CoSi in #198, In dopant on a Co site by RPBE (remark: not checked against measurements; may not be converged with the cell's size) => defect formation energy relative to the lowest-energy In site at the Co-rich limit where a native defect becomes spontaneous 3.73 eV, defect formation energy relative to the lowest-energy In site at the Si-rich limit where a native defect becomes spontaneous 0.28 eV, ΔEf relative to the most stable In site (midpoint chemical potentials) 2.00 eV
RuAl in Pm-3m, In on Ru's site by r2SCAN meta-GGA (remark: not checked against measurements) => defect formation energy relative to the lowest-energy In site at the Ru-rich limit where a native defect becomes spontaneous 0.79 eV, defect formation energy relative to the lowest-energy In site at the Al-rich limit where a native defect becomes spontaneous 0.00 eV, ΔEf relative to the most stable In site (midpoint chemical potentials) 0.00 eV
Al3Sc in #221, In dopant on an Al site by RPBE (remark: not checked against measurements) => defect formation energy relative to the lowest-energy In site at the Al-rich limit where a native defect becomes spontaneous 0.00 eV, defect formation energy relative to the lowest-energy In site at the Sc-rich limit where a native defect becomes spontaneous 0.00 eV, ΔEf relative to the most stable In site (midpoint chemical potentials) 0.00 eV